Formula  Symmetry  Case  Functional  Result
Ge1 Ni2 Si1  P2_1  (001) surface plane, 4.6 Å film  DFT-PBE  N(E) within ~0.2 eV of E_F 0.422 states/eV per atom
Ba1 Hf1 La2 O6  -  (001) surface slab, about 9 Å thick (on the ordered crystal's own axes), with Bi for the outermost La  HSE06@PBE  ionisation energy 6.35 eV
Li9Si4  P63/mmc  -  PET-OMat-S (machine-learned potential)  volume per atom 14.9 Å^3/atom
Gd1 Pd1 Ru1 Si2  I-4m2  neutral silicon vacancy (V_Si), 25-atom cell, from the pure elements  PET-OMat-S (machine-learned potential)  E_form 3.01 eV